## CH3Br(ads) → CH3(ads) + Br(ads) on Si-terminated C54-phase TiSi2(111)
rev-vdW-DF2 results
C-Br bond length in the transition state (breaking bond): 2.59 angstrom
magnitude of the imaginary vibrational wavenumber at the saddle point, slab kept rigid: 291 cm^-1
q_ads(TS), net Bader charge: -0.43 e
zero-point energy contribution to the forward activation barrier: -0.08 eV